Computed values

We ran vdW-DF-cx on monoclinic Ga5Al7 (#12) and found that its density of states within about 0.4 eV of the Fermi energy is 0.398 states/eV per atom.

When a neutral Zr vacancy in Hf4ZrC2N3 (I4mm) (50-atom cell, from the pure elements) is calculated with SG4 (remark: doubtful: it includes the strain energy of another functional's geometry), the formation energy E_f is 7.22 eV.